When a neutral vacant O site in NbO$_5$As (P4/n, No. 85) (at the O-rich extreme) is calculated with DFT-HSE06, the formation energy is 2.4 eV.
When a neutral vacant La site in lithium lanthanum gold arsenide LiLa$_4$Au$_2$As$_8$ (P1, No. 1) (at the La-rich extreme) is calculated with DFT-r2SCAN, the formation energy is 5.8 eV.